Computed values

* PdGe11O24 (C2), gap: own, wavelength: 589, thickness: 500: r2SCAN with independent particles and r2SCANh's gap, at 589 nm index of refraction at λ = 589 nm (if hν is below the direct bandgap) 2.13, birefringence at 589 nm (if below the direct band gap) 0.061